According to rev-vdW-DF2, the dissociation of adsorbed SiH2Br2 into adsorbed SiHBr2 and H on Mo(110) (remark: not checked against measurements) has a reaction energy E_rxn, non-interacting separate adsorbates of -0.03 eV.

According to rev-vdW-DF2//r2SCAN+rVV10, the reaction [C2H3O2]* + AlMe3 → Me* + [C2H3O2]AlMe2* (AlMe3 = trimethylaluminium) at a full inhibitor layer of acetic acid (bound by AcOH → C2H3O2* + ½ H2; 7.6 per nm²) on bare Ru(0001) slab (1.57 nm² periodic slab model) (remark: not checked against measurements; a chelated product may be lower) has a ΔE, separated reactants → adsorbed products of -0.70 eV.